{"formula": "ordered Hg0.25Zn0.75Se", "sg": "#215", "xc": "a search for surface states (r2SCAN+rVV10)", "remark": "may differ on a face or cut of like energy", "theoretical extent of unoccupied surface states into the band gap [eV]": 0.00, "theoretical extension of filled surface states into the gap from the valence band edge [eV]": 0.05, "theoretical part of the energy gap E_g taken up by surface states [eV]": 0.05}